DFT results

* amorphous Ga-Zn oxide (Ga:Zn = 1:2), O atom (bonded to 3 Ga at 1.84 to 1.95 Å), defect-free, quenched sample 6: LAK on r²SCAN geometries (remark: such values missed their lab check; a learned potential made the glass) ¹⁷O quadrupole coupling constant (C_Q) 5.49 MHz
* a-In–Ga–Zn–O with cation ratio In:Ga:Zn = 1:4:1, O atom (bonded to 3 Ga; 3.76 Å from the defect) at an O vacancy holding two H (charge 0; as two H on metals; the missing O was bonded to 1 In, 1 Ga and 2 Zn; nearest metals Zn at 1.9 Å, Zn at 2.0 Å, In at 2.2 Å, Ga at 2.3 Å and Ga at 3.6 Å): r²SCAN (remark: such values missed their lab check; a learned potential made the glass; includes a lasting rearrangement of the glass) ¹⁷O quadrupole coupling constant (C_Q) 6.06 MHz, EFG asymmetry parameter η 0.60
* a-In–Ga–Zn–O with cation ratio In:Ga:Zn = 1:3:6, O atom (bonded to 2 Ga and 1 Zn at 1.82 to 2.05 Å), defect-free quenched configuration #7: r²SCAN with semicore states (remark: such values missed their lab check; a learned potential made the glass) ¹⁷O quadrupole coupling constant (C_Q) 5.41 MHz
* amorphous Ga-Zn-O with Ga:Zn = 1:5, O atom (bonded to 1 Ga and 3 Zn; 3.65 Å from the defect) at interstitial H (charge +1; as a hydroxyl; nearest metals Zn at 2.4 Å, Zn at 2.6 Å, Zn at 3.1 Å, Ga at 3.1 Å and Zn at 3.1 Å): r²SCAN (remark: such values missed their lab check; a learned potential made the glass) ¹⁷O quadrupole coupling constant (C_Q) 1.87 MHz, EFG asymmetry parameter η 0.59
* amorphous Ga-Zn-O with Ga:Zn = 1:1, O atom (bonded to 3 Ga; 2.85 Å from the defect) at an O vacancy holding one H (charge +1; as H on metal; the missing O was bonded to 2 Ga and 1 Zn; nearest metals Ga at 1.8 Å, Zn at 2.1 Å, Ga at 2.8 Å, Zn at 2.9 Å and Ga at 3.2 Å): LAK on r²SCAN geometries (remark: such values missed their lab check; a learned potential made the glass) ¹⁷O quadrupole coupling constant (C_Q) 5.16 MHz
* amorphous Ga2O3, O atom (bonded to 3 Ga; 3.38 Å from the defect) at an O vacancy holding one H (charge -1; as H on metal; the missing O was bonded to 3 Ga; nearest metals Ga at 1.7 Å, Ga at 1.7 Å, Ga at 2.0 Å, Ga at 3.3 Å and Ga at 3.3 Å): LAK on r²SCAN geometries (remark: such values missed their lab check; a learned potential made the glass; metals trap two of the electrons) ¹⁷O quadrupole coupling constant (C_Q) 5.94 MHz
* amorphous Ga-Zn-O with Ga:Zn = 2:1, O atom (bonded to 2 Ga and 1 Zn at 1.82 to 2.09 Å), defect-free quenched configuration #3: LAK on r²SCAN geometries (remark: such values missed their lab check; a learned potential made the glass) ¹⁷O quadrupole coupling constant (C_Q) 4.75 MHz
* a-InGaZnO₄ model prepared by cooling at 3 K/ps, O atom (bonded to 2 Ga and 2 Zn; 3.27 Å from the defect) at an O vacancy with one H 2.1 Å away (charge -1; as H on metal; the missing O was bonded to 2 In, 1 Ga and 1 Zn; the metals nearest to the vacant site are In at 1.3 Å, In at 2.1 Å, Ga at 2.3 Å, Zn at 2.7 Å and Ga at 3.4 Å): LAK on r²SCAN geometries (remark: such values missed their lab check; a learned potential made the glass; metals trap two of the electrons, and in HSE06 such forms are almost never as stable as charge +1) ¹⁷O quadrupole coupling constant (C_Q) 2.52 MHz